Within r2SCAN, TaNi14Cu in P4/mmm is found to have a nearest neighbours (Ni–Ni) of 2.45 Å, a nearest neighbours (Ni–Cu) of 2.50 Å and a nearest neighbours (Ta–Ni) of 2.50 Å.